Simulation summary

crystal & system & theory & remark & Bader effective charge of carbon in the ground state [e] & final-state Bader charge of C, including the core-hole charge [e] & number of electrons gained by the adsorbate on core-hole formation from Bader analysis, which overestimates the charge transfer & spread of the C 1s initial-state shifts across like atoms (highest minus lowest) [eV] \\
\hline
silanol-terminated SiO$_2$ (α-cristobalite, (101) face) with 4.9 single ≡Si–OH sites per nm² & C atom (in C4H14HfN3; bonded to 3 H and N; one of 4 alike) of the adsorbed product of the step O-Hf(C5H5)(NMe2)2* + NH3 → O-Hf(NH2)(NMe2)2* + CpH (earlier: HfCp(NMe2)3 binds at O-H and loses NMe2 as HNMe2), surface concentration Γ = 0.61 nm⁻² & r2SCAN on r2SCAN+rVV10 geometries & the product may have lower forms & 0.37 & -0.73 & 0.09 & 0.26 \\